Computed values

formula; space group; case; functional; remark; result
Ti3InN; R-3m, rhombohedral; sulfur-for-nitrogen substitution, 1 out of 7; SevenNet-l3i5 (machine-learned potential); -; substitution energy E_sub 1.4 eV
PtNiCu2; P4/mmm, tetragonal; neutral vacant nickel site, calculated in a cell of 32 atoms; r2SCAN; -; "average outward displacement of the defect's nearest neighbors -0.015 angstrom; maximum host-atom displacement Δr_max 0.021 angstrom"
BaCuCrTe3; P21/m, monoclinic; (0 1 0) surface plane, 4.2 Å thick film; HSE06; -; net magnetization 0.5 Bohr magnetons per atom
cesium tetrachloroplatinate; P4/mmm, tetragonal; gallium-for-platinum substitution, 1 out of 4; WC; doubtful: it includes the strain energy of another functional's geometry; substitution energy E_sub -0.4 eV
Mg3MnO4; I4/mmm, tetragonal; (1 0 0) surface plane, 10.6 Å thick film; HSE06; not the ground state; calculated bandgap 1.6 eV
Ti8FeCoRh2; I4/mmm, tetragonal; -; SevenNet-0 (machine-learned potential); -; B0 169 GPa
Rb3CrF6; Fm-3m, cubic; -; r2SCAN; -; maximum site-projected spin moment 2.546 Bohr magnetons
CoIn6; P4/mmm, tetragonal; gallium-for-indium substitution (site 1 of 3), 1 out of 24; PBEsol; -; density of states within about 0.4 eV of the Fermi energy 0.605 states/eV per atom
La2Zn3InAl4; P-4m2, tetragonal; neutral indium antisite on the zinc site (4-fold site), 30-site supercell, all Δμ = 0 relative to the elemental phases; PBEsol; -; defect formation energy 0.2 eV
tetragonal diplatinum silicide; -; -; r2SCAN; -; density of states within about 0.4 eV of the Fermi energy 0.252 states/eV per atom
CsICl6; R-3m, rhombohedral; -; SCAN; -; hole conductivity effective mass (directional harmonic mean) 1.046 m₀
Sc5Si2Te2; -; (001)-oriented film, around 11 Å in thickness, indices relative to the ordered structure's axes, outermost Sc exchanged for La; HISS; -; calculated bandgap 0.0 eV